Calculated properties

Within r²SCAN+rVV10 on rescaled r²SCAN geometries, one F atom captured by the Ti monovacancy in TiTaN₂ [I4₁/amd] (F with 6 N, 2 Ta, 1 Ti neighbours, energy includes forming the Ti vacancy, F source HF with H₂ as by-product, removed Ti to the pure element) (remark: not checked against measurements; the real crystal is probably full of vacancies, unlike this ideal one) is found to have a heat of solution without zero-point correction of 3.48 eV and a ΔE_sol (with r2SCAN ZPE correction) of 3.44 eV.
Si-N bond breaking by HF(aq) plus H₃O⁺(aq) in SiCN modeled as a Si(OH)₃-NHSi(CH₃)₃ cluster (3 additional explicit water molecules, 1 M preassociated etchant, associative pathway) was studied in ωB97M-V/C-PCM//B3LYP-D4 (remark: this method missed its lab check), where its reactant-complex free energy at 25 °C, referenced to the free reactants equals -9.9 kJ/mol, its Gibbs energy of activation Δ‡G for TS1 measured from the isolated reactants (formation of the Si-F bond, 25 °C) equals 2.3 kJ/mol, its Gibbs free energy change for forming the intermediate adduct from the separated reactants at 25 °C equals -33.8 kJ/mol, its free energy of the second transition state (Si–N bond breaking) relative to the isolated reactants at 25 °C equals -4.5 kJ/mol and its free energy of the product complex with respect to the isolated reactants at 25 °C equals -104.5 kJ/mol.
cleavage of Si-C in Si(OH)₃-CH₂F(aq) under acid hydrolysis by H₃O⁺, cluster model of an as-deposited or plasma-exposed low-k dielectric film (extra explicit waters: 3, etchant: 1 M, mechanism: associative) was studied in r²SCAN-D4/SMD//B3LYP-D4 (remark: this method missed its lab check; the change with temperature is unreliable; probably too high, as the hydronium must stay beside the bond), where its log10(k_Eyring/s⁻¹) per bond at 80 °C with 1 mol/L etchant equals -14.8 and its log10(k_Eyring/s⁻¹) per bond at 160 °C with 1 mol/L etchant equals -11.4.
the surface step Al(C₂H₅)₂Cl* → Al(C₂H₅)Cl* + C₂H₅* on aluminum/copper-terminated θ-CuAl₂(101) was studied in optB88-vdW//rev-vdW-DF2 (remark: this method puts whole depositions too far uphill), where its reaction energy for separately adsorbed reactants and products equals 0.07 eV.
Within HSE06 (partly with r²SCAN force constants) + T-matrix, an Al_Mg center in magnesium oxide (MgO) [Fm3̄m] (q = +1) (remark: not checked against measurements; the defect's scattering is probably a little low; a charged defect's resonance can depend on the cell's size) is found to have a first (lowest) phonon-scattering resonance frequency, from phase shifts, whether sharp or broad of 10 THz.
Within PBEsol ΔSCF on r²SCAN+rVV10 geometries, a Mo atom (bonded to 2 O and 2 Cl, and to O of the surface) of intact adsorbed MoO2Cl2 on AlN(0001), with OH on three in four of the top Al atoms and H2O on the rest (coverage 1.00 per nm²) (remark: its lab check passed, but had no case like this; the slab has an unscreened polarization field; the surface is metastable, as it has a lower form; the slab's own field lowers the top's lines by roughly 0.55 eV against the substrate's; its calibration, in a metal, may not carry over; less sure, as electrons probably drifted into a level that the hole pulls down; functionals disagree widely; less sure for a transition metal in a compound) is found to have a Mo 3d5/2 binding energy (referenced to the vacuum level of the adsorbate-free surface, calibrated to one measured line) of 237.18 eV.
A Co_Zr center in monoclinic zirconium dioxide [P2₁/c] (charge 0, spin 5/2, about C1 symmetry, nucleus: Zr with 7 O at 2.05 to 2.26 Å, 3.8 Å from the atom with the most spin) was studied in DD-PBE0 on HSE06 geometries (remark: hardly checked against measurements for such a metal; the isotropic part lacks core polarization), where its axial hyperfine parameter b of ⁹¹Zr (defined by A∥ = a + 2b) equals -0.61 MHz.
Within HISS, a Mo_Al center in alpha-aluminum oxide (spin magnetic moments of 2 and 1 μB in charge states -1 and -2, respectively) (remark: such barriers missed their lab check, and real ones can be far lower) is found to have a ΔE_b for electron capture, q = -1 (classical, from potential energy curves along the configuration coordinate) of 0.03 eV and a Marcus barrier for conduction-band electron capture by the -1 charge state of 0.03 eV.
Within BEEF-vdW on rev-vdW-DF2 geometries, an ordered monolayer of the phosphonic acid C6H6F9O3P (R-PO(OH)2 → RPO3H* + H*, R = 1H,1H,2H,2H-perfluorohexyl, H* on a surface anion) on clean rutile SnO₂ (110) surface (areal density 1.86 nm⁻², 2-molecule supercell) (remark: this kind of calculation missed its lab check; sensitive to the slab's thickness; such changes were mostly too negative; protons moved, so the layer isn't quite the equation's product) is found to have a vacuum level shift ΔE_vac on coating, excluding band bending of 0.01 eV.
Within DD-r²SCAN, Fe on Ga's site next to interstitial N in wurtzite GaN [P63mc] (net spin 4 μB at charge +2 and 3 μB at charge +1) (remark: may be a broken-symmetry spin state) is found to have a configuration-coordinate difference ΔQ between the q = +2 and q = +1 equilibrium geometries of 2.86 amu^½ Å and a largest single-atom relaxation between charge states +2 and +1 of 0.26 Å.
A Si atom (bonded to 3 O at 1.66 to 1.70 Å and 1 Zr at 2.88 Å; 1.4 Å from the defect's centre; 0.9 Å into the amorphous SiO2 from the interface) at an O vacancy (charge 0; 0.3 Å into the amorphous Hf0.5Zr0.5O2 from the interface) in a stack of bilayer of a-Hf₀.₅Zr₀.₅O₂ on top of a-SiO₂ was studied in PBEsol ΔSCF on HSE06 geometries (remark: atoms' shifts narrowly missed their lab check; one small model of the interface; the frozen core made Si's shifts 12% too large in test molecules), where its XPS binding-energy shift of Si 2p from the same atom's defect-free value equals -1.27 eV, its ΔE_B^initial(Si 2p) vs. the same atom without the defect equals -0.76 eV and its final-state (screening) contribution to the Si 2p binding energy shift relative to the same atom in the defect-free structure equals -0.51 eV.
A C atom (in C6H18N3Si; bonded to 3 H and N; 5.1 Å above the adsorbate-free surface's top heavy atom; one of 5 alike) of reacted SiH(NMe2)3 (split into C6H18N3Si (on Ta) and H (on Ta)) on pristine Ta(110) (0.81 nm⁻² coverage) was studied in r²SCAN on r²SCAN+rVV10 geometries (remark: other products may be lower; the hole is probably overscreened in this small cell; a charge-transfer final state, so the main line may lie higher), where its Bader charge on C in the core-hole state, including the charge of the hole equals -0.77 e and its increase in the adsorbate's Bader electron population with the core hole (an overestimate of the charge transfer) equals 0.58.
Substitutional vanadium on the silicon site in 3C-silicon carbide (3C polytype, charge 0, spin 1/2, about D2d symmetry, nucleus: C with 4 Si at 1.88 to 1.89 Å, 4.76 Å from the atom with the most spin, mean of 8 alike) was studied in DD-PBE0 on HSE06 geometries, where its A_iso(¹³C) equals 1.45 MHz, its axial component b of the carbon-13 hyperfine tensor (A∥ = a + 2b) equals 0.17 MHz and its local spin population from Voronoi analysis equals 0.000 electrons.
A Ca_Mo center in dimolybdenum nitride (Mo₂N) [I4₁/amd] was studied in r2SCAN meta-GGA, where its partial charge on calcium from Bader analysis equals 1.24 e, its local magnetic moment on Ca equals 0 μB, its relaxation volume equals 7.6 Å3 and its minimum Ca-N distance equals 2.23 Å.
Within r²SCAN+rVV10, the band of the Mo-Cl stretch of Cl bonded to Mo (mixed with the antisymmetric Ti-N stretch of N bonded to Mo and three Ti; one mode per cell) at the reacting site after the step N-H* + MoO2Cl2 → N-MoO2Cl* + HCl on TiN(111), with a full layer of NH in the places of the next N (0.9 nm² cell) (remark: such values missed their lab check in r2SCAN+rVV10; an idealized termination; the product may have lower forms) is found to have a harmonic frequency ω of 383 1/cm and a harmonic wavenumber with deuterium substituted for hydrogen of 380 1/cm.
Interstitial Au in BN [F-43m] was studied in DD-RSH-CAM (remark: a lower state may be missing; a charge may not be stable; a further charge may be stable; the guest may have taken a host atom's site; this method missed its lab check), where its highest thermodynamically stable charge state equals 3 e.